compound  symmetry  case  theory  remark  result
Ni3Si  Pm-3m  Na substituting for Si, 1 in 8  r2SCAN-L  doubtful  net spin magnetic moment per cell 3.009 Bohr magnetons
Mg3Y3AuAgCu  P3, no. 143  neutral gold antisite on the yttrium site, supercell size: 27 atoms, reference: pure elements  DFT-PBEsol  -  defect formation enthalpy ΔH_f 0.9 eV
Eu2Sn2O7 (europium tin oxide)  Fd-3m, no. 227  neutral vacancy on the oxygen sublattice (next to 4 Eu), supercell of 44 atoms  DFT-PBEsol  -  electronic DOS in a window of about ±0.4 eV centered on the Fermi energy 0.974 states/eV per atom; electron spin polarization in an energy window around E_F 100 %; net spin magnetic moment per cell 50 Bohr magnetons; largest single-site spin moment (m_max) 6.188 Bohr magnetons
Cu2Al3  P-3m1  Sc substituting for Al (6-fold site), 1 in 27  OFR2  doubtful: it includes the strain energy of another functional's geometry  ΔE_sub 0.2 eV
Co-Pd-Ni compound CoPdNi14  Amm2, no. 38  neutral vacancy on the nickel sublattice (site 4 of 7), supercell size: 48 atoms, reference: pure elements  DFT-r2SCAN  -  defect formation enthalpy ΔH_f 1.4 eV
AgCd2AlSe4 (silver cadmium aluminum selenide)  I-42m, no. 121  (100) facet, film 6.0 angstroms in thickness  r2SCAN+D3(BJ)-ATM  doubtful: it includes the strain energy of another functional's geometry  E_surf 0.7 J m⁻²
PuRu  Pm-3m  (110) surface, 9.4 Å film  PBEsol+SOC  doubtful  electron work function 3.3 eV
CaMnF6 (calcium manganese fluoride)  C2/m, no. 12  (100) facet, film 11.7 angstroms in thickness  vdW-DF-cx  -  largest single-site spin moment (m_max) 2.582 Bohr magnetons
Ca-Zn-Ga compound CaZnGa3  I-4m2, no. 119  neutral calcium antisite on the zinc site, supercell of 25 atoms  WC  -  electronic DOS in a window of about ±0.4 eV centered on the Fermi energy 0.252 states/eV per atom
Na3Cu3P2Se4S4  P1, no. 1  -  PBEsol+D3  doubtful: it includes the strain energy of another functional's geometry  E_f -0.5 eV atom⁻¹
Li4Sr4BiSb3 (lithium strontium bismuth antimonide)  I4mm, no. 107  -  DFT-HSE06  -  elastic Debye temperature θ_D 249.6 K
Y2C electride  R-3m  -  SG4  doubtful: it includes the strain energy of another functional's geometry  E_f -0.3 eV atom⁻¹